DFT results

amorphous phase of In-Ga-Zn-O with 1:3:6 cation stoichiometry, O atom (bonded to 2 In, 1 Ga and 1 Zn at 1.95 to 2.27 Å), no defects, quench #2
functional: r2SCAN with semicore states
remark: such values missed their lab check; a learned potential made the glass
NQCC C_Q for ¹⁷O: 2.32 MHz

underdense amorphous InGaZnO4 of density 4.75 g/cm³, O atom (neighbours In at 2.13 Å (which has 4 O), In at 2.13 Å (5 O), Zn at 2.17 Å (4 O), In at 2.27 Å (5 O); 2.28 Å from the defect) at an O vacancy (charge +2; the missing O was bonded to 3 In and 1 Ga; nearest metals In at 2.4 Å, In at 2.6 Å, Ga at 2.7 Å, In at 3.0 Å and Zn at 3.6 Å)
functional: LAK on r2SCAN geometries
remark: such values missed their lab check; a learned potential made the glass; the structure isn't a minimum in HSE06; includes a lasting rearrangement of the glass
NQCC C_Q for ¹⁷O: 2.50 MHz
EFG asymmetry parameter η: 0.72

amorphous phase of In-Ga-Zn-O with 2:2:1 cation stoichiometry, O atom (bonded to 1 In and 2 Ga; 2.78 Å from the defect) at interstitial H (charge -1; as a hydroxyl; nearest metals Zn at 2.5 Å, Ga at 2.5 Å, In at 2.8 Å, Zn at 2.8 Å and In at 3.0 Å)
functional: HSE06 on r2SCAN geometries
remark: such values missed their lab check; a learned potential made the glass; metals trap two of the electrons, and in HSE06 such forms are almost never as stable as charge +1
NQCC C_Q for ¹⁷O: 5.74 MHz

amorphous In-Zn mixed oxide with a molar In-to-Zn ratio of 2:1, O atom (bonded to 2 In and 1 Zn; 3.14 Å from the defect) at an O vacancy (charge +2; the missing O was bonded to 3 In; nearest metals In at 2.1 Å, In at 2.6 Å, In at 3.4 Å, In at 3.5 Å and In at 3.5 Å)
functional: HSE06 on r2SCAN geometries
remark: such values missed their lab check; a learned potential made the glass
NQCC C_Q for ¹⁷O: 4.64 MHz

amorphous Ga-Zn mixed oxide with a molar Ga-to-Zn ratio of 1:2, O atom (bonded to 2 Ga and 1 Zn; 3.84 Å from the defect) at interstitial H (charge -1; as H on metal; nearest metals Zn at 1.6 Å, Zn at 1.8 Å, Zn at 2.8 Å, Zn at 3.2 Å and Ga at 3.3 Å)
functional: r²SCAN
remark: such values missed their lab check; a learned potential made the glass; usually not the lowest form at this charge; includes a lasting rearrangement of the glass
NQCC C_Q for ¹⁷O: 6.17 MHz
EFG asymmetry parameter η: 0.34

amorphous Ga-Zn mixed oxide with a molar Ga-to-Zn ratio of 2:1, O atom (bonded to 2 Ga and 2 Zn at 1.86 to 2.33 Å), no defects, quench #1
functional: r²SCAN
remark: such values missed their lab check; a learned potential made the glass
NQCC C_Q for ¹⁷O: -3.94 MHz
EFG asymmetry parameter η: 0.16

amorphous-phase In2O3, O atom (bonded to 3 In; 3.10 Å from the defect) at an O vacancy (charge 0; the missing O was bonded to 4 In; nearest metals In at 2.0 Å, In at 2.0 Å, In at 2.4 Å, In at 2.7 Å and In at 4.0 Å)
functional: HSE06 on r2SCAN geometries
remark: such values missed their lab check; a learned potential made the glass; it may ionize in a larger cell
NQCC C_Q for ¹⁷O: 4.82 MHz

amorphous phase of In-Ga-Zn-O with 2:1:1 cation stoichiometry, O atom (bonded to 2 Ga and 1 Zn; 3.07 Å from the defect) at an O vacancy holding one H (charge -1; as H on metal; the missing O was bonded to 2 In and 1 Ga; nearest metals Ga at 1.5 Å, In at 1.7 Å, In at 2.3 Å, Ga at 3.8 Å and In at 3.9 Å)
functional: HSE06 on r2SCAN geometries
remark: such values missed their lab check; a learned potential made the glass; metals trap two of the electrons, and in HSE06 such forms are almost never as stable as charge +1; the sign means little, as η is near 1
NQCC C_Q for ¹⁷O: -4.97 MHz

amorphous In-Ga-Zn oxide (In:Ga:Zn = 2:1:2), O atom (bonded to 1 In, 1 Ga and 1 Zn; 2.84 Å from the defect) at interstitial H (charge -1; as H on metal; nearest metals Zn at 1.7 Å, Zn at 1.7 Å, In at 2.7 Å, In at 3.2 Å and Zn at 3.4 Å)
functional: LAK on r2SCAN geometries
remark: such values missed their lab check; a learned potential made the glass; usually not the lowest form at this charge
NQCC C_Q for ¹⁷O: 5.09 MHz

amorphous phase of In-Ga-Zn-O with 2:1:3 cation stoichiometry, O atom (neighbours Zn at 2.01 Å (which has 4 O), Zn at 2.04 Å (5 O), In at 2.12 Å (5 O), In at 2.15 Å (5 O); 2.12 Å from the defect) at an O vacancy (charge +2; the missing O was bonded to 1 In, 1 Ga and 2 Zn; nearest metals Zn at 1.8 Å, In at 2.1 Å, Zn at 2.5 Å, Ga at 2.7 Å and Zn at 3.1 Å)
functional: HSE06 on r2SCAN geometries
remark: such values missed their lab check; a learned potential made the glass; includes a lasting rearrangement of the glass
NQCC C_Q for ¹⁷O: 3.57 MHz
EFG asymmetry parameter η: 0.63

amorphous In-Ga mixed oxide with a molar In-to-Ga ratio of 1:1, O atom (bonded to 2 In and 2 Ga; 2.51 Å from the defect) at an O vacancy holding one H (charge -1; as H on metal; the missing O was bonded to 3 In and 1 Ga; nearest metals In at 2.0 Å, Ga at 2.1 Å, In at 2.2 Å, In at 2.4 Å and Ga at 3.2 Å)
functional: LAK on r2SCAN geometries
remark: such values missed their lab check; a learned potential made the glass; it may ionize in a larger cell; metals trap two of the electrons, and in HSE06 such forms are almost never as stable as charge +1
NQCC C_Q for ¹⁷O: 3.11 MHz

amorphous In-Zn mixed oxide with a molar In-to-Zn ratio of 1:5, O atom (bonded to 2 In and 2 Zn at 1.97 to 2.25 Å), no defects, quench #2
functional: r²SCAN
remark: such values missed their lab check; a learned potential made the glass
NQCC C_Q for ¹⁷O: 1.62 MHz
EFG asymmetry parameter η: 0.43

amorphous phase of In-Ga-Zn-O with 1:1:2 cation stoichiometry, O atom (bonded to 2 In and 1 Zn; 3.00 Å from the defect) at an O vacancy (charge 0; the missing O was bonded to 1 In and 2 Zn; nearest metals In at 1.8 Å, Zn at 1.8 Å, Zn at 2.2 Å, Zn at 2.8 Å and In at 3.4 Å)
functional: r²SCAN
remark: such values missed their lab check; a learned potential made the glass
NQCC C_Q for ¹⁷O: 5.70 MHz
EFG asymmetry parameter η: 0.23

amorphous phase of In-Ga-Zn-O with 5:1:6 cation stoichiometry, O atom (bonded to 4 Zn; 2.89 Å from the defect) at interstitial H (charge -1; as H on metal; nearest metals Zn at 1.7 Å, In at 2.0 Å, In at 2.8 Å, In at 3.0 Å and Zn at 3.1 Å)
functional: HSE06 on r2SCAN geometries
remark: such values missed their lab check; a learned potential made the glass; usually not the lowest form at this charge; the sign means little, as η is near 1
NQCC C_Q for ¹⁷O: -0.65 MHz

amorphous phase of In-Ga-Zn-O with 3:1:2 cation stoichiometry, O atom (bonded to 1 In, 1 Ga and 2 Zn; 3.16 Å from the defect) at an O vacancy (charge +2; the missing O was bonded to 3 In and 1 Zn; nearest metals Zn at 1.9 Å, In at 1.9 Å, In at 2.6 Å, In at 2.9 Å and In at 3.0 Å)
functional: LAK on r2SCAN geometries
remark: such values missed their lab check; a learned potential made the glass
NQCC C_Q for ¹⁷O: -3.34 MHz

amorphous phase of In-Ga-Zn-O with 4:2:3 cation stoichiometry, O atom (bonded to 2 In, 1 Ga and 1 Zn; 3.19 Å from the defect) at an O vacancy (charge 0; the missing O was bonded to 2 In, 1 Ga and 1 Zn; nearest metals In at 1.7 Å, Zn at 1.9 Å, In at 2.5 Å, Ga at 2.6 Å and Zn at 3.5 Å)
functional: LAK on r2SCAN geometries
remark: such values missed their lab check; a learned potential made the glass; it may ionize in a larger cell; the sign means little, as η is near 1
NQCC C_Q for ¹⁷O: -1.81 MHz